Computed values

At the DFT-PBEsol level, a neutral platinum vacancy (V(Pt)) (next to 1 Ge, 4 Pt and 5 Si) in Pt7PdGe3Si5 (Pm) (32-atom cell, from the pure elements) shows a defect formation energy of 1.96 eV.
According to DFT-PBEsol, the (10-10) surface of Y2SnC (P63/mmc) (12.4 Å film) has a work function of 3.26 eV.
At the DFT-r2SCAN level, a neutral palladium vacancy (V(Pd)) (site 1 of 3) in La2Pd4Ge3Si (P-4m2) (30-atom cell, from the pure elements) shows a defect formation energy of 1.82 eV.
According to DFT-PBEsol, a substitutional nitrogen impurity at the oxygen site (N(O)) (3-fold site) in fergusonite-type europium tantalate (1 in 16) has a density of states within about 0.4 eV of the Fermi level of 1.023 states/eV per atom, a spin polarisation near the Fermi level of 99.81 %, a net spin moment of the cell of 23 μB and a largest spin moment on one atom of 6.062 μB.
According to SOGGA, a substitutional indium impurity at the boron site (In(B)) in magnesium boronitride (Mg3BN3) (P4/mmm) (1 in 8) has a computed widest gap near the Fermi level of 0.410 eV and a computed gap between filled and empty levels of 0.093 eV.
At the AM05 level, Sc3RhGaAl2SnGe (Pm) (remark: doubtful: it includes the strain energy of another functional's geometry) shows an energy of mixing from Sc3RhGaAl2Ge2 and Sc3RhGaAl2Sn2 in the Amm2 structure of 7.757 meV/atom.
At the DFT-r2SCAN level, Ga4Al2As5P (C222) shows a highest zone-centre vibration of the computed cell of 388.7 cm⁻¹ and an energy of mixing from Ga2AlP3 and Ga2AlAs3 in the I-4m2 structure of 6.324 meV/atom.
At the DFT-r2SCAN level, a substitutional tungsten impurity at the vanadium site (W(V)) (site 1 of 4) in CaV4O10 (Pm) (1 in 8) shows a density of states within about 0.4 eV of the Fermi level of 0.161 states/eV per atom, a spin polarisation near the Fermi level of 30.50 %, a net spin moment of the cell of 2.315 μB and a largest spin moment on one atom of 0.754 μB.
At the DFT-PBEsol level, a neutral tin vacancy (V(Sn)) in Sr3Ir4Sn4 (I-42m) (33-atom cell) shows a density of states within about 0.4 eV of the Fermi level of 0.544 states/eV per atom.
According to DFT-PBEsol, the (010) surface of CaMg5Ag2 (Immm) (4.3 Å film) has a work function of 3.34 eV.
At the DFT-r2SCAN level, a neutral Y interstitial in Y2ZnAl (Amm2) (24-atom cell, from the pure elements) shows a defect formation energy of 2.28 eV.
According to DFT-PBEsol, the In3Ga2P5 (100) surface (I-4m2) (8.0 Å film) has an electron affinity of 4.08 eV.
At the DFT (LDA) level, a neutral Ti-on-Pd antisite in TiPdGe (P-6m2) (36-atom cell) shows a density of states within about 0.4 eV of the Fermi level of 0.727 states/eV per atom.
According to HSE12, the (001) surface of IrNi2 (I4/mmm) (10.3 Å film) (remark: doubtful: it includes the strain energy of another functional's geometry) has a surface energy of 2.29 J/m².
At the MACE-MPA-0 (machine-learned potential) level, In2Bi2S2SeTe3 (Imm2) shows an energy of formation of -0.16 eV per atom.
According to MEAM (force field), MoPt4 (I4/m) (remark: without LO-TO splitting) has a top optical phonon of 189 cm⁻¹.
At the PET-OMat-S (machine-learned potential) level, InGa3AlP5 (Cm) shows a lowest optical phonon at the zone centre (negative if imaginary) of 65.74 cm⁻¹.
According to HSEsol, the Cs2Li3At5 (010) surface (C2/m) (7.2 Å film) has a computed band gap of 3.62 eV.
At the DFT-r2SCAN level, K2CdGeSe2S2 (C2) shows a computed band gap of 2.59 eV.
At the DFT-PBEsol level, the FePt4Pd4 (100) surface (I4/mmm) (8.2 Å film) shows a net moment of 0.60 μB per atom.
At the rVV10 level, a two-dimensional structure of Sn3GeS4Se4 (Pm) (2 layers) shows a computed band gap of 0.33 eV.
According to DFT-r2SCAN, a substitutional copper impurity at the platinum site (Cu(Pt)) in PtPd6Ag (P4/mmm) (1 in 4) has a substitution energy of -0.28 eV.
At the DFT-PBEsol level, the CsSnSbBr6 (11-20) surface (P312) (11.2 Å film) shows an ionization potential of 6.30 eV.
According to BEEF-vdW, the Ba2ZnNAs (010) surface (P21/m) (4.1 Å film) (remark: doubtful: it includes the strain energy of another functional's geometry) has a surface energy of 0.50 J/m².